First-principles data

| compound | space group | theory | result |
|---|---|---|---|
| tetragonal CoPO₄ (cobalt(III) phosphate) | #82 | r2SCAN+U | V_zz(O) 9.15 ×10²¹ V/m²; quadrupole asymmetry parameter for oxygen 0.20; magnitude of e²qQ/h at the O site 5.67 MHz; max. NQR freq. (O) 1.69 MHz |
| tetragonal K₄Mn₃Cl₁₀ | #139 | r2SCAN+U+rVV10 | formation enthalpy -1.94 eV/atom |
| trigonal La₃Rh₉P₂ | #164 | DFT-r2SCAN | d_NN(Rh–P) 2.22 Å; d_NN(La–Rh) 3.02 Å |
| La4SeS3 | Cmmm | r2SCAN+rVV10 | interband imaginary permittivity ε″ at 3 eV 2.5; interband imaginary permittivity ε″ at 5 eV 4.6 |